Crystal  Method  Shortest Ru–Si bond length between adsorbate and surface [Å]  Shortest bond from adsorbate Ru to surface Ru [Å]  Shortest F–Ru bond length between adsorbate and surface [Å]  Ru–F bond distance in the adsorbate [Å]
RuF2 adsorbed on Ru/Si-terminated CsCl-type RuSi(110)  rev-vdW-DF2  2.30  2.78  2.20  1.99